formula	space group	system	functional	remark	result
amorphous Ga2O3	-	Ga atom (bonded to 4 O at 1.85 to 1.89 Å) (the higher in coupling of 2 such), defect-free, quenched sample 1	LAK on r2SCAN geometries	such values missed their lab check; a learned potential made the glass; the sign means little, as η is near 1	⁷¹Ga quadrupolar coupling constant C_Q 10.8 MHz
SiH2I2 adsorbate on IrSi(011) with Si termination, indexed with axes b < a < c	-	-	detailed balance with unit sticking on rev-vdW-DF2	this method missed its lab check on binding energies; some starts fell apart, so it may be short-lived	log10 of the desorption rate constant in s⁻¹ at 200 °C 9.2; log10 of the desorption rate constant in s⁻¹ at 300 °C 10.4; log10 of the desorption rate constant in s⁻¹ at 400 °C 11.3
gas-phase reaction AlH2F → AlF + H2	-	-	PBE0-D3(BJ)//ωB97M-V	the same calculation in ωB97M-V missed its lab check on main-group barriers	activation enthalpy at 298 K (one step) 321.5 kJ mol⁻¹
otherwise H-covered Si0.75Ge0.25(001)-2×1, strained to the lattice of Si (−1.0%)	-	reaction SiHCl3(g) → SiHCl2* + Cl* (dissociative adsorption) at the two atoms of one dimer (bare Ge and bare Ge), 2.36 nm² cell	transition-state theory on HSE06-D3(BJ)//r2SCAN+rVV10 with a ωB97M-V cluster correction	r2SCAN+rVV10 missed its lab check on barriers; one random arrangement of the alloy	lg(r/s⁻¹) per free surface site, gas → TS, 1 Torr, 400 °C 0.6; lg(r/s⁻¹) per free surface site, gas → TS, 1 Torr, 600 °C 0.8; lg(r/s⁻¹) per free surface site, gas → TS, 1 Torr, 800 °C 0.9; lg(r/s⁻¹) per free surface site, gas → TS, 1 Torr, 1000 °C 1.0; log10(k/s⁻¹) from the adsorbed state at 400 °C 8.0; log10(k/s⁻¹) from the adsorbed state at 600 °C 8.8
diamond cubic Si	Fd-3m	Hf_i, lowest-energy structure taken separately for each charge	HSE06	the spin is unsure	relaxation volume of the defect with charge +1, electron chemical potential at the VBM 14.0 Å³; ΔV_rel (q = +1, EF = EC) 11.1 Å³; dΔE_f/dε for (001) in-plane biaxial strain (positive in tension), q = +1, εF = 0 at the VBM -108 meV/%; formation energy strain slope, uniaxial tension ∥ [110], q = +1, EF − E_VBM = 0 -50 meV/%
SiHCH3* dissociation to SiCH3* + H* on the CoSi2(110) surface exposing both Co and Si	-	-	RPBE//rev-vdW-DF2	not checked against measurements	ΔEr (each adsorbed species calculated separately) -0.35 eV
N interstitial at the (011) twin boundary of C54-type TiSi2	-	one solute per 1.13 nm² of boundary, lattice parameters ordered a < b < c	r2SCAN	not checked against measurements; the fracture surfaces are metastable	change in Griffith work of interfacial separation per solute atom (Rice-Wang, negative if embrittling), solute at the energetically preferred site on either fracture surface -2.37 eV; W_sep(segregated) − W_sep(clean), solute at the lowest-energy site on either fracture surface -0.34 J m⁻²; free-surface segregation energy ΔE_seg^FS in TiSi2, relative to the solute on an interstitial bulk site, for the most stable site on either fracture surface (negative = segregation favored) -2.68 eV
CHC adsorbed on the Rh(111) surface precovered with 4.0 × 10^14 N atoms/cm²	-	1.01 nm² surface supercell	r2SCAN+rVV10//rev-vdW-DF2	the same calculation in rev-vdW-DF2 missed its lab check on clean surfaces; the slab's lower magnetic state isn't used	formation energy relative to CH4(g) and H2(g) 3.03 eV; change in adsorption energy relative to the clean surface (positive = weaker binding) 0.47 eV